Computed values

When an ultrathin sheet of MoSeTe (P6_3mc) (layer count 1) is calculated with DFT-LDA (remark: doubtful), the IP is 5.04 eV.

We ran DFT (PBEsol) on the (101) surface of scheelite gadolinium orthoniobate (film thickness 9.4 Å) and found that its IP is 5.41 eV.